First-principles data

compound  system  method  remark  core-level C 1s binding-energy shift (relative to C bonded to 3 H and C in gaseous CCTBA) [eV]
amorphous SiO2 bearing 4.1 OH groups per square nanometer  C atom (in a molecule with no bond to the surface; bonded to 3 H and C; one of 3 alike) of intact adsorbed dicobalt hexacarbonyl tert-butylacetylene, adsorbed at a surface density of 0.69 × 10¹⁴ per cm²  HSE06 ΔSCF on r2SCAN+rVV10 geometries  not checked against measurements; one small patch, and a learned potential made the glass; the surface is metastable, as it has a lower form  -1.18